Computed values

amorphous InGaZnO4 of low density (5.53 g/cm³), O atom (of a hydroxyl; neighbours Ga at 1.95 Å (which has 4 O), Zn at 2.07 Å (5 O), Zn at 2.36 Å (5 O); H at 0.968 Å; 0.97 Å from the defect) at interstitial H (charge +1; as a hydroxyl; nearest metals Ga at 2.3 Å, Zn at 2.6 Å, Zn at 2.9 Å, Zn at 3.6 Å and Zn at 3.6 Å) by r²SCAN with a full core hole (remark: such values missed their lab check; a learned potential made the glass; includes a lasting rearrangement of the glass) → O K-edge XAS onset shift vs. the same atom in the defect-free structure 1.53 eV, shift in the center of gravity of the O K-edge absorption relative to the same atom without the defect 0.55 eV